DFT results

HSE06 ΔSCF on r2SCAN+rVV10 geometries predicts that an N atom (in C7H11HfN; bonded to 2 C and Hf, and to Hf of the surface) of the adsorbed product of the step O-H* + O-Hf(C5H5)(NMe2)2* → (O)2Hf(C5H5)(NMe2)* + HNMe2 (earlier: HfCp(NMe2)3 binds at O-H and loses NMe2 as HNMe2) on amorphous HfO2 with 6.7 OH per nm² (coverage 0.84 per nm²) (remark: not checked against measurements; one small patch, and a learned potential made the glass; the product may have lower forms) has a core-level N 1s binding-energy shift relative to N bonded to 2 C and Hf in gaseous HfCp(NMe2)3, a mean over 3 such atoms of -0.29 eV. LAK on r2SCAN geometries gives an O atom (bonded to 3 In and 1 Zn; to 3 In without the defect; 2.51 Å from the defect) at an O vacancy holding one H (charge -1; as H on metal; the missing O was bonded to 1 In, 1 Ga and 1 Zn; nearest metals Zn at 1.9 Å, Ga at 1.9 Å, In at 2.2 Å, Ga at 3.2 Å and In at 3.7 Å) in amorphous In-Ga-Zn oxide (In:Ga:Zn = 3:2:1) (remark: such values missed their lab check; a learned potential made the glass; metals trap two of the electrons, and in HSE06 such forms are almost never as stable as charge +1) a ¹⁷O QCC (C_Q) of 2.81 MHz. ωB97X-D3(BJ) gives the product complex of the gas-phase ligand exchange Ti(N(CH3)2)2Cl2 + Al(CH3)3 → Ti(N(CH3)2)2(CH3)Cl + Al(CH3)2Cl (singlet) an Al–Cl distance (bond formed in the reaction) of 2.26 Å and a Mayer bond order of the Al–Cl bond formed in the reaction of 0.65. r2SCAN+rVV10 predicts that antipolar orthorhombic Pbca Hf₀.₅Zr₀.₅O₂ with a strontium cation fraction of 6.25% and a compensating oxygen-vacancy concentration of 3.12% of O sites (Hf₁₅Zr₁₅Sr₂O₆₂ SQS supercell, one configuration, matched to the polar phase's (111) plane at -2% biaxial strain, own lowest-energy orientation) has a cell volume divided by the number of cation sites of 33.25 Å3 and a mean biaxial stress (tension positive) of -5.9 GPa. r2SCAN+rVV10 on rev-vdW-DF2 geometries predicts that an ordered monolayer of the alcohol C10H5F17O (R-OH → RO* + ½ H2, R = 1H,1H,2H,2H-perfluorodecyl) on bare Co(0001) (3.81 molecules per nm², 2 per cell) (remark: not checked against measurements) has a monolayer formation energy per molecule from the uncoated substrate and the vapor (negative values favorable) of -1.77 eV and a work function of the bare surface of 5.12 eV. RPBE predicts that a single iron atom on the (100) face of iridium (remark: the same calculation in r2SCAN+rVV10 missed its lab check on barriers) has an adatom migration barrier for hopping in the most favourable direction of 0.924 eV and an E_a (exchange mechanism, adatom with surface atom) of 1.265 eV. r2SCAN+rVV10 gives Ru_3 cluster on TiN(111) with NH at 100% of the next-layer N sites (lowest-energy structure found, unreacted with the surface) (remark: this method missed its lab check; a much lower form counts as reacted only by a slightly stretched bond; rests on an intact structure that is metastable against reacting with the surface; an idealized termination) a formation energy per atom relative to the bulk metal of 3.49 eV and an E_b/n relative to isolated gas-phase atoms (positive = bound) of 3.18 eV. r2SCAN+rVV10 gives initially bare diamond(100), with symmetric dimers (2×1), after adsorbing 7.9 HCl per nm² (surface area of 1.01 nm² per cell) (remark: r2SCAN+rVV10's magnetism here may be an artefact; this method missed its lab check on level shifts) a modification-induced vacuum level shift, measured against the potential deep inside the slab of -0.40 eV.